Calculated properties

ωB97M-V//ωB97X-D3(BJ) predicts that the reaction IrO2Br2⁺(g) → IrO2Br(g) + Br⁺(g) (remark: not checked against measurements; unsure, as CCSD(T) disagrees) has an energy change on dissociation at 0 K of 2.85 eV.
ωB97M-V//ωB97X-D3(BJ) predicts that the gas-phase dissociation InH3(NHMe2)⁻ (in loosely held pieces) → InH3⁻ + HNMe2 (remark: not checked against measurements; the ion is at best metastable; a dipole-bound anion wouldn't show in this basis) has an energy change on dissociation at 0 K of 0.28 eV.